r2SCAN predicts that F on O's site in amorphous In-Ga-Zn oxide (In:Ga:Zn = 4:1:1) (charge +1, as a fluoride ion, with F bonded to In at 2.26 Å, In at 2.30 Å, In at 2.30 Å, In at 2.31 Å) (remark: a learned potential made the glass) has a largest harmonic vibrational wavenumber with only the defect atoms free to move of 354 cm^-1 and a Bader partial charge on that fluorine of -0.80 e.

r2SCAN predicts that Cl_i in a-In-Ga-O (In:Ga = 1:2) (charge -1, as a chloride ion, with Cl bonded to In at 2.53 Å, In at 2.53 Å, In at 2.71 Å) (remark: a learned potential made the glass) has a largest harmonic vibrational wavenumber with only the defect atoms free to move of 286 cm^-1 and a Bader partial charge on that chlorine of -0.64 e.

r2SCAN predicts that Cl_O in amorphous Ga-Zn oxide (Ga:Zn = 5:1) (charge +1, as a chloride ion, with Cl bonded to Ga at 2.15 Å, Ga at 2.59 Å) (remark: a learned potential made the glass) has a largest harmonic vibrational wavenumber with only the defect atoms free to move of 358 cm^-1 and a Bader partial charge on that chlorine of -0.62 e.

r2SCAN gives F on O's site in amorphous In-Ga-Zn oxide (In:Ga:Zn = 1:3:2) (charge -1, as a fluoride ion, with two electrons trapped near it, with F bonded to Ga at 1.94 Å, Ga at 2.25 Å, In at 2.64 Å) (remark: a learned potential made the glass; in a larger cell the conduction band may take its electrons) a largest harmonic vibrational wavenumber with only the defect atoms free to move of 370 cm^-1 and a Bader partial charge on that fluorine of -0.81 e.